When the band of the symmetric Hf-O stretch of O bonded to C and Hf (mixed with the O-C stretch of CH3 bonded to O; one mode per cell) at the reacting site after the step O-Hf(OMe)3* + H2S → O-Hf(OMe)2(SH)* + MeOH (earlier: Hf(OMe)4 monomer binds at O-H and loses OMe as MeOH) on alpha-cristobalite SiO2 (101) surface carrying 4.9 × 10¹⁴ single silanols/cm² (1.6 nm² cell) is calculated with rev-vdW-DF2 (remark: not checked against measurements; the product may have lower forms; less sure, as it couples to atoms that were held), the infrared band strength per cell for out-of-plane polarisation is 12 km/mol.